Simulation summary

Q: What does ωB97X-D3(BJ) give for the reactant complex of the gas-phase ligand exchange In(CH3)3 + Si(CH3)3(N(CH3)2) → In(N(CH3)2)(CH3)2 + Si(CH3)4 (singlet)?
A: The In-C distance (bond that the reaction breaks) is 2.17 Å, the In-C Mayer bond order (bond that the reaction breaks) is 1.03, the Si-N distance (bond that the reaction breaks) is 1.79 Å, the Si-N Mayer bond order (bond that the reaction breaks) is 0.87, the In-N distance (bond that the reaction forms) is 2.41 Å and the In-N Mayer bond order (bond that the reaction forms) is 0.22.

Task: estimate the optB88-vdW//rev-vdW-DF2 result for the decomposition of adsorbed SiBrCH₃ to adsorbed SiCH₃ and adsorbed Br on silicon-terminated HfSi(210) (indexed with b < c < a) (remark: the same calculation in rev-vdW-DF2 missed its lab check; only an estimate, as no saddle converged; the top lies below the separated reactants or products).
Answer: activation barrier from the adsorbed reactant 0.06 eV

Task: estimate the r²SCAN+rVV10 result for Hf₀.₅Zr₀.₅O₂ (polar orthorhombic Pca2₁) doped with Sc on 12.5% of the cation sublattice and charge-balanced by vacancies on 3.12% of O sites (εxx = εyy = -2% referred to the polar phase's (111) plane, this phase's own lowest-energy orientation, one SQS realization, Hf₁₄Zr₁₄Sc₄O₆₂) (remark: not checked against measurements; the best-oriented polar phase is strongly distorted).
Answer: shortest edge of the pseudocubic cell 5.032 Å, middle edge of the pseudocubic cell 5.059 Å and longest edge of the pseudocubic cell 5.163 Å

Q: What does RPBE//r²SCAN+rVV10 give for a neutral N atom on Si's site in clean 2×1-reconstructed Si(001) with two top layers of Ge (A = 2.36 nm² per surface cell) (remark: r2SCAN+rVV10 missed its lab check; includes a rearrangement of the surface; the dopant has lost some of that site's bonds)?
A: The segregation energy from the ninth atomic layer to the third atomic layer (between the dimer rows) (negative if favourable) is -0.19 eV.

Task: estimate the ωB97M-V/SMD//B3LYP-D4 with no outer waters result for the dication [Ru(C₂H₆NO)(C₂H₇NO)(H₂O)₂]²⁺ in water (octahedral, doublet, ligand bound by 1 alcohol O, 1 alcohol OH and 2 amine N, protonated at coordinated alcohol O; ligand, in any protonation state: ethanolamine).
Answer: HOMO energy -9.289 eV, LUMO energy (may be a diffuse state) -0.576 eV, continuum solvation energy -847.0 kJ/mol and dipole moment (about the center of mass) 9.02 D

Task: estimate the DFT (r2SCAN) result for zinc blende ZnO co-doped with 4.17% Na and 4.17% Al on the cation sites (fully relaxed, single Zn₄₄Na₂Al₂O₄₈ SQS) (remark: not checked against measurements).
Answer: lattice constant a 4.558 Å

Q: What does PBE0-D3(BJ)/SMD//B3LYP-D4 give for the aqueous cleavage of the Si-O bond of SiF3-OTi(OH)3 (a cluster model of a silicate of Ti) by H3PO4 (3 further explicit waters, etchant at 1 mol/L, associative path) (remark: this method missed its lab check; the vibrations don't confirm a saddle; the metal has fewer neighbors than in many solids, so may react far more easily than its film; the metal may hold too few waters; forms with a further bridge, which can be much lower, were left out)?
A: The Gibbs energy barrier at 25 °C (largest rise from the reactants or any minimum reached first) is 50.8 kJ/mol and the log10 of the Eyring rate per bond in s⁻¹ (25 °C, 1 mol/L of etchant) is 3.9.

Task: estimate the RPBE on r²SCAN geometries result for a single interstitial Zr atom in a-Ru₇₂B₂₈ (relaxed from the largest voids, site-averaged) (remark: the same calculation in r2SCAN missed its lab check; a learned potential made the glass; some hops don't start from their lowest state; other atoms move most in some hops; single hops understate the barrier to diffusion).
Answer: barrier of the easiest single hop 1.91 eV

Task: estimate the hybrid DFT (HSE06) result for B on Ga's site next to a vacancy of As in zinc-blende GaAs in F-43m (net spin 0 μB at charge +3 and 1 μB at charge +2) (remark: one charge is never the lowest (negative U); such values missed their lab check).
Answer: emission width at 0 K (electron capture at charge +3) 0.08 eV

Q: What does HSE06 on r²SCAN+rVV10 geometries give for ZrO₂ (polar orthorhombic Pca2₁) doped with Gd on 12.5% of the cation sublattice and charge-balanced by vacancies on 3.12% of O sites ((001) film, +2% epitaxial strain, one Zr₂₈Gd₄O₆₂ SQS supercell) (remark: not checked against measurements; a more distorted form of the stress-free polar phase is lower; 4f levels left out)?
A: The calculated band gap (counting any defect levels) is 4.97 eV.

Task: estimate the HSE06 on r²SCAN geometries result for an O atom (bonded to 3 In; 3.94 Å from the defect) at an O vacancy with one H 3.7 Å away (charge -1; as H on metal; the missing O was bonded to 1 In, 1 Ga and 1 Zn; the metals nearest to the vacant site are In at 2.2 Å, In at 2.6 Å, Ga at 3.3 Å, Zn at 3.6 Å and Ga at 3.8 Å) in amorphous In-Ga-Zn-O (In:Ga:Zn = 2:1:1) (remark: such values missed their lab check; a learned potential made the glass; it may ionize in a larger cell; metals trap two of the electrons, and in HSE06 such forms are almost never as stable as charge +1; includes a lasting rearrangement of the glass).
Answer: quadrupole coupling C_Q of ¹⁷O 2.93 MHz

Q: What does rev-vdW-DF2 give for the band of the symmetric stretch of H bonded to Ru and Si (mixed with the antisymmetric stretch of H bonded to Ru and Si; 2 modes per cell) at the reacting site after the step SiH3(NiPr2) → SiH3* + NiPr2* on bare (0001)-oriented Ru (in-plane cell area of 1.0 nm²) (remark: such values missed their lab check in r2SCAN+rVV10; the product may have lower forms)?
A: The harmonic wavenumber (intensity-weighted mean) is 1673 cm-1.

Q: What does TASK give for V_N+O near the SiO₂-on-Si₃N₄ interface (distance from interface 1 into the amorphous Si₃N₄: 0.7 Å) (remark: one site in one model; the same calculation in HSE06 missed its lab check)?
A: The transition level above valence band of amorphous Si3N4 (+1/-1) is 2.86 eV.

Q: What does DFT (PBEsol) give for a 2-atom Re cluster on hydroxylated α-Al2O3(0001), with 15.3 bridging OH per nm² (unreacted with the surface) (remark: the same calculation in r2SCAN+rVV10 missed its lab check; may include a change of the surface itself; the flat form isn't level)?
A: The energy of the heaped or upright form less the flat-lying form is 0.01 eV.

Task: estimate the r²SCAN on HSE06 geometries result for a defect pair of C replacing N and Hf replacing Al in w-aluminum nitride (charge -1, spin 1/2, about Cs symmetry, nucleus: Al with 4 N at 1.90 to 1.94 Å, 2.95 Å from the atom with the most spin, mean of 2 alike).
Answer: quadrupole coupling eQVzz/h of ²⁷Al -1.64 MHz and net spin on the atom (in its Voronoi cell) 0.146 electrons

Q: What does rev-vdW-DF2 give for dissociation of adsorbed RuCl₄ into RuCl₃* and Cl* on Al-terminated RuAl(100) bearing 4.7 C₂H₅ per nm² (in-plane cell area 1.07 nm²) (remark: the barrier may be too high, as the path starts above the reactants' lowest state; the layer rearranges into a higher form than its reference, and a lower one may exist)?
A: The Ru-Cl distance in the transition state (breaking bond) is 3.11 Å, the magnitude of the transition state's imaginary frequency (rigid slab) is 9 cm-1, the net Bader charge on the adsorbate in the transition state is -2.89 e and the zero-point correction to the forward barrier is -0.03 eV.

Task: estimate the CCSD(T)//ωB97X-D3(BJ) result for the gas-phase reaction Al(CH₃)ClI + HI → AlClI₂ + CH₄ (remark: the same calculation in ωB97M-V missed its lab check on activation energies; its basis overbinds saddles with such heavy atoms, so the barrier is probably too low).
Answer: activation enthalpy at 298 K (from separated reactants, singlet path) 24.5 kJ/mol

Task: estimate the r²SCAN+rVV10 result for a shorted capacitor of polar (Pca21) Hf0.5Zr0.5O2 (001) on Ti-ended TiN(111) and under Au(111) (8 cation planes thick, ordered alloy, rock-salt TiN and fcc Au strained to fit the film, abrupt single-domain model, polarization counted from cubic fluorite, polarized toward the top interface, planes counted from the interface that the polarization points away from) (remark: not checked against measurements; an electrode reconstructed).
Answer: density of states at the Fermi level in cation plane 7 0.0027 per eV per cation and density of states at the Fermi level in cation plane 8 0.061 per eV per cation

Task: estimate the PBEsol (partly with r²SCAN force constants) + T-matrix and Boltzmann transport result for H replacing O in monoclinic zirconia (three-coordinate oxygen site, charge state -1, defect density 1 × 10^20 cm^-3, without electron-phonon scattering, orientationally averaged) (remark: the same calculation in r2SCAN missed its lab check on dopants that give free carriers; the defect's scattering is probably a little low; the change in the bonds probably reaches beyond the atoms calculated; the host's anharmonic force constants fit less well than usual; rough, as an atom is too loosely held to be harmonic; sensitive to a small gap between the defect's levels).
Answer: reduction of the lattice thermal conductivity at 300 K 15 % and added thermal resistivity at 300 K 17 m K/kW

Q: What does hybrid DFT (HSE06) give for a defect pair of Ge replacing Si and a C vacancy defect in 4H-silicon carbide (hk configuration, Si(h) and C(k) sites, total magnetic moment 0 μ_B for q = +2 and 1 μ_B for q = +1) (remark: the carrier changes its orbital on the way; such barriers missed their lab check, and real ones can be far lower)?
A: The Marcus capture barrier (electron capture at charge +2) is 0.38 eV, the classical capture barrier from the configuration-coordinate curves (hole capture at charge +1) is 0.48 eV and the Marcus capture barrier (hole capture at charge +1) is 0.53 eV.

Q: What does DFT (r2SCAN) give for AlAs (space group F-43m) doped with 3.4×10²⁰ cm⁻³ Be occupying 1.56% of the Al sublattice (periodic dopants in the neutral charge state, lattice vectors of the r2SCAN-relaxed undoped host, spin-orbit effects omitted) (remark: not checked against measurements)?
A: The Fermi level below the valence band edge (undoped host with as many holes in jellium) is 0.090 eV.

Task: estimate the DFT (r2SCAN) result for vacancy-assisted Au migration in Nb₄N₃ in I4/mmm (substituting for Nb, as a complex with a vacant Nb site) (remark: not checked against measurements; activation energies built on it missed their lab check).
Answer: migration barrier (within the (001) plane) 4.17 eV, upper bound on the migration barrier (in all three dimensions) 4.80 eV and top of the highest hop in which the guest moves (above the lowest guest-vacancy pair) 2.25 eV

Task: estimate the DFT (r2SCAN) result for a defect pair of F replacing O and Y replacing La in hexagonal lanthanum oxide (defect charge +1, at the O position coordinated by 6 lanthanum atoms at 2.73 Å) (remark: such values missed their lab check).
Answer: initial-state O 1s binding-energy shift from the perfect crystal (mean over 2 atoms 5.0 Å from the defect's centre) 0.17 eV and initial-state O 1s binding-energy shift from the perfect crystal (one atom 5.5 Å from the defect's centre) 0.15 eV

Q: What does PBEsol ΔSCF on r²SCAN geometries give for a defect pair of O replacing P and a H interstitial defect in 3C-gallium phosphide (charge 0, atom: O with 3 Ga at 1.98 to 1.99 Å, part of the defect) (remark: such values missed their lab check; one k-point can split like atoms by about 0.3 eV)?
A: The core-level O 1s binding-energy shift (relative to O on P's site at charge +1) is -0.56 eV.